Simulation summary

[G0W0@ωB97X-D3(BJ)//ωB97X-D3(BJ)] gaseous Ge(CH2Ph)Cl3, name: (benzyl)trichlorogermane (remark: not checked against measurements): binding energy of occupied level 16, counted from the highest, with levels of like energy grouped = 22.4 eV, binding energy of occupied level 17, counted from the highest, with levels of like energy grouped = 23.8 eV, binding energy of occupied level 18, counted from the highest, with levels of like energy grouped = 24.7 eV, binding energy of occupied level 19, counted from the highest, with levels of like energy grouped = 24.9 eV, binding energy of occupied level 20, counted from the highest, with levels of like energy grouped = 26.1 eV, binding energy of occupied level 21, counted from the highest, with levels of like energy grouped = 26.8 eV
[G0W0@ωB97X-D3(BJ)//ωB97X-D3(BJ)] gaseous Ge(CH2tBu)Cl3, name: trichloro(neopentyl)germane (remark: not checked against measurements): binding energy of occupied level 16, counted from the highest, with levels of like energy grouped = 22.7 eV, binding energy of occupied level 17, counted from the highest, with levels of like energy grouped = 24.8 eV, binding energy of occupied level 18, counted from the highest, with levels of like energy grouped = 26.1 eV, binding energy of occupied level 19, counted from the highest, with levels of like energy grouped = 26.3 eV